Within rev-vdW-DF2, Ag4SrSb2 in R-3m is found to have a density of states N(E) averaged over approximately EF ± 0.2 eV of 0.164 states/eV per atom.
Hg2Pb3SeTe4 in R-3m was studied in optB88-vdW, where its formation energy per atom equals -0.26 eV/atom.